Computed values

Within hybrid DFT (HSE06), Ag6BiSbSe6 [R3] (remark: doubtful: it includes the strain energy of another functional's geometry) is found to have a mixing energy relative to Ag3SbSe3 and Ag3BiSe3 in the R3c structure of -0.245 meV atom⁻¹.